defect complex V_O + 2 H near the heterointerface of an amorphous SiO2 film on amorphous InGaZnO4, 0.3 Å deep in a-SiO2, measured from interface 1 | DFT-r2SCAN (remark: one site in one model; not checked against measurements) | E_bind(2 H) referenced to free atoms, positive for binding, q = +1 for both initial and final states 3.86 eV | E_bind(2 H) referenced to free atoms, positive for binding, q = 0 for both initial and final states 5.20 eV
adsorbate-free Cu(100) surface, ordered monolayer of the amine C4H11N (R-NH2 → RNH2*, R = butyl), molecules packed at 5.26 per nm², 2 to a cell | BEEF-vdW on rev-vdW-DF2 geometries (remark: this kind of calculation missed its lab check; such changes were mostly too negative) | ΔWF upon coating -2.83 eV
adsorbed HI on Si-terminated tetragonal WSi2(112) | detailed balance with unit sticking on optB88-vdW//rev-vdW-DF2 (remark: the same calculation in rev-vdW-DF2 missed its lab check on binding energies; some starts fell apart, so it may be short-lived) | log10 of the desorption rate constant in s⁻¹ at 200 °C 11.2 | log10 of the desorption rate constant in s⁻¹ at 300 °C 11.7 | log10 of the desorption rate constant in s⁻¹ at 400 °C 12.1
amorphous In-Ga-Zn oxide (In:Ga:Zn = 3:1:1), Ga atom (bonded to 4 O; 2.72 Å from the defect) at an O vacancy (charge +2; the missing O was bonded to 2 In, 1 Ga and 1 Zn; nearest metals Zn at 2.1 Å, In at 2.5 Å, In at 2.5 Å, Ga at 2.7 Å and In at 3.5 Å) | DFT-r2SCAN (remark: not checked against measurements; a learned potential made the glass; includes a lasting rearrangement of the glass; without the cell's charged background, about 0.2 eV higher per unit of positive charge; with the core hole its sign may differ) | Ga 1s binding energy shift without final-state effects, relative to the Ga average in the defect-free film -0.03 eV | Ga 1s binding energy shift in the initial-state approximation, relative to the same atom without the defect 0.10 eV
non-crystalline InGaZnO4 formed by cooling at 3 kelvin per picosecond, O atom (bonded to 2 In and 2 Zn; 3.72 Å from the defect) at interstitial H (charge -1; as H on metal; nearest metals Ga at 1.7 Å, Zn at 1.8 Å, Ga at 2.5 Å, In at 2.9 Å and In at 3.2 Å) | LAK on r2SCAN geometries (remark: such values missed their lab check; a learned potential made the glass; usually not the lowest form at this charge) | ¹⁷O quadrupolar coupling constant C_Q -2.70 MHz
bare Co(0001) slab, surface Co atom (bonded to 9 Co, and to S of the adsorbate; 0.1 Å above the adsorbate-free surface's top heavy atom; one of 3 alike) beside reacted EtSH (split into C2H5S (on Co) and H (on Co)), areal coverage of 1.19 per square nanometer | RPBE ΔSCF on r2SCAN+rVV10 geometries (remark: its lab check passed, but had no case like this; other products may be lower; about the mean of a spin-split line) | Co 2p3/2 CLS relative to the substrate component -0.11 eV
GaZnY [P6_3/mmc, hexagonal], after r2SCAN structural relaxation | DFT-PBEsol | vF (Fermi-surface average) 5.62 ×10⁵ m/s
a free-standing (-111) film of 6 cation layers cut from monoclinic (P21/c) ZrO2, bare, doped with 2 Al for Zr and 1 O vacancy per 44 Å² cell, dopants in the outermost cation layer | LDA on r2SCAN+rVV10 geometries (remark: the same calculation in r2SCAN+rVV10 missed its lab check; the doped film is only metastable with the dopants in the middle) | Al segregation energy with respect to the middle of the slab (negative values favor segregation) -0.596 eV per Al
otherwise H-covered Si(110), band of the bend of GeH bonded to Ge and two Si (2 modes per cell) at the reacting site after the step Si2H6(g) → Si2H5* + H* (at two bonded surface atoms (bare Ge and bare Ge)), 1.3 nm² cell | DFT-PBEsol (remark: not checked against measurements; the product may have lower forms) | out-of-plane IR intensity per cell 0.8 km/mol
V_O in a-In-Zn-O (In:Zn = 1:1), EF at the CBM, referenced to ½O2 | HSE06 (relaxed in HSE06) (remark: a learned potential made the glass; not checked against measurements; some of its traps are shallow in r2SCAN, and may ionise in a larger cell) | σ of the defect formation energy E^f over all sampled sites for q = 0 0.35 eV
Co at the Rh(111)/TaN(0001) coincidence interface with Ta-terminated WC-type TaN, on the highest-compression Rh site, 1 solute per 1.00 nm², 16:13 surface-cell ratio, 13.9° in-plane rotation, TaN under 1.5% and 1.5% strain | DFT-r2SCAN (remark: not checked against measurements; an idealized interface, with no sites tried inside the TaN) | energy of the segregated solute minus that of the solute on a substitutional site in bulk Rh -0.03 eV
electron-induced loss of a singly charged hydrogen cation from gas-phase HfH4 leaving neutral HfH3 and 2 free electrons | CCSD(T)//ωB97X-D3(BJ) (remark: not checked against measurements) | thermochemical threshold Eth(0 K) 16.98 eV